We ran optB86b-vdW on Ba₇O₆ [I4/mmm, No. 139] and found that its energy of formation is -2.51 eV per atom.